Q: What does PET-OMat-S (machine-learned potential) give for Va_Sb^{0} (site 1 of 2) in AlGaSb2 in C222 (24-atom cell, from the pure elements)?
A: The E_form is 2.78 eV.

Task: estimate the N12 result for a neutral N vacancy (site 1 of 4) in Sc5In3N8 in Pmmm (32-atom cell, from the pure elements) (remark: doubtful: it includes the strain energy of another functional's geometry).
Answer: E_form 1.24 eV

Task: estimate the PBEsol result for Va_C^{0} (site 3 of 3) in C5Hf3Ti2 in Immm (30-atom cell, from the pure elements).
Answer: E_form 0.48 eV

Task: estimate the r2SCAN result for Cu_i^{0} in La5Sb6Y in C2/m (36-atom cell, from the pure elements).
Answer: E_form 0.17 eV